PBEsol run on BiAu4Sr4Sb3 [P-43m, No. 215] finished: density of states within about 0.4 eV of the Fermi level = 0.121 states/eV per atom, shear modulus (Hill average) = 18.14 GPa, Young's modulus (Hill average) = 49.08 GPa, highest zone-centre vibration of the computed cell = 153.0 cm⁻¹, energy of mixing from SrAuBi and SrAuSb in the F-43m structure = 1.439 meV/atom, Poisson's ratio (Hill average) = 0.353
r2SCAN+D3(BJ) run on Pt3TiS6Te2 [P3m1, No. 156] finished: density of states within about 0.4 eV of the Fermi level = 0.631 states/eV per atom, spin polarisation near the Fermi level = 8.85 %, largest spin moment on one atom = 0.223 μB
OFR2 run on Ga2Zr2La [Fmmm, No. 69] finished: density of states within about 0.4 eV of the Fermi level = 1.108 states/eV per atom
r²SCAN run on ZrHf2N [C2, No. 5] finished: density of states within about 0.4 eV of the Fermi level = 0.504 states/eV per atom, highest zone-centre vibration of the computed cell = 516.3 cm⁻¹, energy of mixing from Hf3N and Zr3N in the P6322 structure = 1.903 meV/atom
HISS run on SnHfSe2Te2 [C2/m, No. 12] finished: density of states within about 0.4 eV of the Fermi level = 0.100 states/eV per atom
HSE06 run on HfSi6C2Ge5 [R3m, No. 160] finished: density of states within about 0.4 eV of the Fermi level = 0.084 states/eV per atom
LDA run on ZrTi2O [Imma] (remark: doubtful: the cells may differ in a second way, such as a distortion that only some of them made, so their differences needn't come from the stated change) finished: density of states within about 0.4 eV of the Fermi level = 0.595 states/eV per atom, highest zone-centre vibration of the computed cell = 599.0 cm⁻¹
r²SCAN run on Pb7Ge9 [P3m1], on the lattice of Sn7Ge9 finished: density of states within about 0.4 eV of the Fermi level = 0.203 states/eV per atom
revTPSS run on Al3RuW2 [P63/mmc, No. 194] finished: density of states within about 0.4 eV of the Fermi level = 0.486 states/eV per atom
PBEsol+SOC run on NiCoFe4 [P2/m, No. 10] finished: density of states within about 0.4 eV of the Fermi level = 1.006 states/eV per atom, largest spin moment on one atom = 2.565 μB, largest orbital moment on one atom, in size = 0.071 μB
optPBE-vdW run on CrCuSi2Te6 [R3] finished: density of states within about 0.4 eV of the Fermi level = 0.513 states/eV per atom, spin polarisation near the Fermi level = 1.96 %, largest spin moment on one atom = 2.904 μB
HSE06 run on Sc2ZrTiAg8 [I4/mmm] finished: density of states within about 0.4 eV of the Fermi level = 0.284 states/eV per atom, spin polarisation near the Fermi level = 5.31 %, largest spin moment on one atom = 1.194 μB